DFT results

W substituting for Co at the Σ11 (113)[1-10] symmetric tilt grain boundary in fluorite CoSi2, substituting on the most open Co site, one solute atom per 0.94 nm² by r2SCAN (remark: not checked against measurements) → energy of the segregated solute minus that of the solute on a substitutional site in bulk CoSi2 -1.88 eV
S substituting for Co at the coincidence interface of Si-terminated CoSi2(111) with Ta-terminated WC-type TaN(0001), substituting on the most open Co site, one solute atom per 0.86 nm², matched at 7:12 surface cells, rotated by 10.9°, TaN strained by -2.2% and -2.2% by r2SCAN (remark: not checked against measurements; an idealized interface, with no sites tried inside the TaN) → energy of the segregated solute minus that of the solute on a substitutional site in bulk CoSi2 -0.08 eV
Cl substituting for Si at the coincidence interface of Si-terminated CoSi2(111) with Si-terminated 3C-SiC(111), substituting for Si 1.0 Å from the interface plane, one solute atom per 1.10 nm², matched at 9:13 surface cells, rotated by 13.9°, SiC strained by 1.5% and 1.5% by r2SCAN (remark: not checked against measurements; an idealized interface, with no sites tried inside the SiC) → energy of the segregated solute minus that of the solute on a substitutional site in bulk CoSi2 -1.32 eV
Mn substituting for Co at the coincidence interface of Si-terminated CoSi2(111) with β-Si3N4(0001), one solute atom per 0.49 nm², matched at 4:1 surface cells, rotated by 0°, Si3N4 strained by -1.2% and -1.2% by r2SCAN (remark: not checked against measurements; an idealized interface, with no sites tried inside the Si3N4) → energy of the solute at its most stable segregation site minus that on a substitutional site in bulk CoSi2 -0.59 eV
Cl substituting for Si at the coincidence interface of Si-terminated CoSi2(111) with two sheets of graphene, one solute atom per 1.10 nm², matched at 3:7 surface cells, rotated by 10.9°, graphene strained by 0.1% and 0.1% by RPBE+D4 (remark: not checked against measurements; an idealized interface, with no sites tried inside the graphene) → energy of the solute at its most stable segregation site minus that on a substitutional site in bulk CoSi2 -3.64 eV
Al substituting for Co at the coincidence interface of Si-terminated CoSi2(111) with Ti(0001), substituting on the most compressed Co site, one solute atom per 0.86 nm², matched at 7:12 surface cells, rotated by 10.9°, Ti strained by -2.2% and -2.2% by r2SCAN (remark: not checked against measurements; an idealized interface, with no sites tried inside the Ti; the partner has distorted; the host has moments that may be an artifact; the interface was relaxed in a higher electronic state) → energy of the segregated solute minus that of the solute on a substitutional site in bulk CoSi2 0.41 eV
Cl substituting for Si at the coincidence interface of Si-terminated CoSi2(111) with Ru(0001), substituting on the most open Si site, one solute atom per 0.86 nm², matched at 7:13 surface cells, rotated by 5.2°, Ru strained by 2% and 2% by r2SCAN (remark: not checked against measurements; an idealized interface, with no sites tried inside the Ru) → energy of the segregated solute minus that of the solute on a substitutional site in bulk CoSi2 -0.37 eV